DFT results

formula, space group, case, theory, remark, result
"one Pb atom on substrate-free monolayer 1H-MoS2 with a Mo-centred vacancy complex that includes all six S neighbours, three from each face", -, "adsorbed state, relaxed", r2SCAN+rVV10, -, net atomic charge of Pb from Bader analysis -0.25 e; μ_Pb (Hirshfeld) 0.01 μ_B; total spin moment of the cell 2 μ_B; shortest Pb-Mo distance 3.02 angstrom
isolated Pb atom on substrate-free 1T-PtS2 single layer with a cross-layer S vacancy pair on nearest-neighbour top and bottom sites, -, "adsorbed state, relaxed", r2SCAN+rVV10, -, net atomic charge of Pb from Bader analysis 0.80 e; μ_Pb (Hirshfeld) 0.00 μ_B; total spin moment of the cell 0 μ_B; shortest Pb-Pt distance 2.76 angstrom
interstitial Pb in amorphous Si3N4, -, "charge state +1, averaged over the lowest-energy site in each cell", r2SCAN, a learned potential made the glass; charge or spin leaves the guest in some cells; the guest binds to a flaw of the glass in some cells, net atomic charge of Pb from Bader analysis 1.05 e; total spin moment of the cell 1 μ_B
"single Pb atom on S-deficient freestanding monolayer 1H-NbS2, one S atom removed from the top surface", -, landing site for approach from below, rev-vdW-DF2, -, net atomic charge of Pb from Bader analysis 0.59 e; μ_Pb (Hirshfeld) 0.00 μ_B; total spin moment of the cell 0 μ_B; shortest Pb-Nb distance 3.25 angstrom
extra lead atom in porous organosilicate glass (SiCOH) with a 2:3 methyl-to-Si ratio, -, "q = +1 e, averaged over the simulation cells", r2SCAN, the glass is a bond-switching model; a saddle is unconfirmed, Bader charge of Pb at the migration saddle point 0.84 e; net spin moment at the migration saddle point 1 μ_B; minimum Pb–neighbour separation at the saddle point of the migration path 2.56 angstrom; saddle-point strain energy of the amorphous network during migration 0.63 eV
Al, Fm-3m, "cleavage through a sheet of Pb on Al sites in the (111) plane, 3.63 Pb per nm² or 1 per 4 primitive cells of the plane, neutral cell, cut between atomic planes 2.30 Å apart, with Pb in the crystal before cleaving", r2SCAN, -, q_Bader(Pb) -1.24 e; minimum Pb-Al distance 2.82 angstrom; dilation normal to the plane of the sheet 0.31 angstrom
an extra Pb atom in amorphous Pd78Cu6Si16, -, "relaxed from the largest voids, mean over sites", r2SCAN, a learned potential made the glass, atoms-in-molecules (AIM) charge on Pb in its relaxed site 0.60 e; V_Bader(Pb) at the energy minimum 18.4 Å3; magnetic moment of Pb at rest 0.0 μ_B; relaxed NN distance around Pb 2.71 angstrom
Nb, Im-3m, "Pb replacing Nb at the coherent twin interface with (112) twin plane, after shear displacement parallel to the boundary plane, starting from the ideal structure", r2SCAN, -, "QTAIM charge of Pb in the site adjacent to the fault plane -0.96 e; dNN(Pb), site closest to fault plane 2.925 angstrom; QTAIM charge of Pb at a site remote from the fault -0.97 e; Pb nearest-neighbour distance far from the fault plane 2.966 angstrom; relaxation volume at a bulk-like site far from the fault plane 5.3 Å3"
PbTe, Fm-3m, -, r2SCAN, -, Bader charge of Pb (on the site beside 6 Te) 0.77 e; Bader charge of Te (on the site beside 6 Pb) -0.77 e
"one Pb atom on free-standing monolayer h-BN with a 21.8° tilt boundary of pentagons and heptagons, with B-B bonds", -, where it lands from above, r2SCAN+rVV10, -, net atomic charge of Pb from Bader analysis 0.19 e; μ_Pb (Hirshfeld) 1.43 μ_B; total spin moment of the cell 2 μ_B; shortest Pb-N distance 2.84 angstrom; shortest Pb-B distance 2.98 angstrom
Mo, Im-3m, Pb on Mo's site at the top of the slip by 1/2[1-11] on (110), r2SCAN, -, "QTAIM charge of Pb in the site adjacent to the fault plane -0.39 e; dNN(Pb), site closest to fault plane 2.805 angstrom; QTAIM charge of Pb at a site remote from the fault -0.39 e; Pb nearest-neighbour distance far from the fault plane 2.819 angstrom; relaxation volume at a bulk-like site far from the fault plane 6.3 Å3"
Ta, Im-3m, "Pb replacing Ta at the coherent twin interface with (112) twin plane, after shear displacement parallel to the boundary plane, starting from the ideal structure", r2SCAN, -, "QTAIM charge of Pb in the site adjacent to the fault plane -0.89 e; dNN(Pb), site closest to fault plane 2.932 angstrom; QTAIM charge of Pb at a site remote from the fault -0.90 e; Pb nearest-neighbour distance far from the fault plane 2.97 angstrom; relaxation volume at a bulk-like site far from the fault plane 5.1 Å3"
Pb single atom on freestanding graphene with a one-hexagon pore whose 6 edge atoms are singly passivated by H, -, "adsorbed state, relaxed", r2SCAN+rVV10, -, net atomic charge of Pb from Bader analysis 0.61 e; μ_Pb (Hirshfeld) 0.00 μ_B; total spin moment of the cell 0 μ_B; shortest Pb-C distance 2.53 angstrom
an extra Pb atom in fluorosilicate glass (SiOF) with 7% F, -, "charge +2, mean over cells' lowest sites", r2SCAN, the glass is a bond-switching model, net atomic charge of Pb from Bader analysis 1.61 e; total spin moment of the cell 0 μ_B
Rh, Fm-3m, Pb replacing Rh at the coherent twin interface with (111) twin plane, r2SCAN, -, "QTAIM charge of Pb in the site adjacent to the fault plane 0.59 e; dNN(Pb), site closest to fault plane 2.749 angstrom; QTAIM charge of Pb at a site remote from the fault 0.60 e; Pb nearest-neighbour distance far from the fault plane 2.747 angstrom; relaxation volume at a bulk-like site far from the fault plane 8.2 Å3"